Simulation summary

MACE-MPA-0 (machine-learned potential) gives TaAsO5 (C2/c, No. 15) (remark: doubtful: it relaxed to a cell whose proportions differ from the given one's by over 8%) a Debye temperature (elastic) of 344.0 K.

PET-MAD-S 1.6+D3(BJ) (machine-learned potential) predicts that LiBiI4 (lithium bismuth iodide) (Imma, No. 74) has a Debye temperature (elastic) of 122.2 K.

SevenNet-l3i5+D3(BJ) (machine-learned potential) gives SnBi2GeO7 (Imma, No. 74) a Debye temperature (elastic) of 407.5 K.

DFT (PBEsol) predicts that MgCdZnO3 (magnesium cadmium zinc oxide) (Imm2, No. 44) has a Debye temperature (elastic) of 340.2 K and a directional harmonic mean hole mass ⟨1/mh*⟩⁻¹ of 0.536 mₑ.